Simulation summary

| formula | symmetry | case | method | remark | result |
|---|---|---|---|---|---|
| La2Hf2O7 glass | - | reaction La-O + H2O → La-OH + H-O of one molecule with one La-O bond, lowest located in a site search for this bond type | rev-vdW-DF2 on r2SCAN+rVV10 geometries | barely checked against measurements; a learned potential made the glass; probably about 0.2 eV too low, to judge by coupled cluster on molecules; the search is unsure in glasses with a metal; the attacked bond doesn't fully break; the energy may include a settling of the glass | E_TS (vs. free gas + empty glass) -0.75 eV |
| Ia-3 In2O3 with 4.8×10²⁰ Hf atoms/cm³ occupying 1.56% of the In positions | - | neutral dopants periodically arranged on sites of symmetry 2 with 6-fold oxygen coordination, undoped lattice constants from r2SCAN, SOC omitted | TASK on r2SCAN geometries | the same calculation in HSE06 missed its lab check; another form is close in energy, and other methods may prefer it | calculated doping-induced band gap change between the host-like band edges 0.021 eV |
| monoclinic zirconia | P2_1/c, No. 14 | Ge substituting for Zr complexed with an O vacancy, charge -1, spin 1/2, on the O site with 3 Zr at a mean 2.09 Å, about C1 symmetry, nucleus: O with 3 Zr at 2.07 to 2.13 Å, 2.69 Å from the atom with the most spin | HSE06 | - | Fermi contact hyperfine coupling a_iso of ¹⁷O -26.7 MHz; axial component of the ¹⁷O hyperfine tensor, (A∥ − A_iso)/2 -3.41 MHz; nuclear quadrupole coupling constant of ¹⁷O 0.90 MHz; EFG asymmetry (V_xx − V_yy)/V_zz 0.45; atomic spin population (Voronoi partitioning) 0.031 electrons; PAW-sphere s spin population of the atom 0.003 electrons |
| monolayer WSe2 | - | one impact of a neutral 25 eV Kr atom, perpendicular impact, aimed 0.51 Å laterally from a surface Se at the very top and 1.48 Å from a W atom 1.7 Å beneath the top, 0 K slab | r2SCAN molecular dynamics | one trajectory, not a mean | kinetic energy of all atoms neither sputtered nor reflected at the end of the run (509 fs) 5.68 eV; potential energy change at the end of the simulation (509 fs) 13.68 eV; cumulative energy removed by heat-bath damping at the end of the run (t = 509 fs) 2.92 eV |